## In7AlAs8 (F-43m)
r2SCAN meta-GGA results
hole polaron binding energy (Fröhlich model): 7 meV
binding energy E<sub>b</sub> of the Frohlich electron polaron: 2 meV

## CuInTeS (Cc)
r2SCAN meta-GGA results
hole polaron binding energy (Fröhlich model): 13 meV
binding energy E<sub>b</sub> of the Frohlich electron polaron: 4 meV

## BaCu2O2 (I41/amd)
r2SCAN meta-GGA results
hole polaron binding energy (Fröhlich model): 88 meV
binding energy E<sub>b</sub> of the Frohlich electron polaron: 44 meV

## CuPt-ordered Ga<sub>0.5</sub>Al<sub>0.5</sub>As (R3m)
r2SCAN meta-GGA results
hole polaron binding energy (Fröhlich model): 9 meV
binding energy E<sub>b</sub> of the Frohlich electron polaron: 4 meV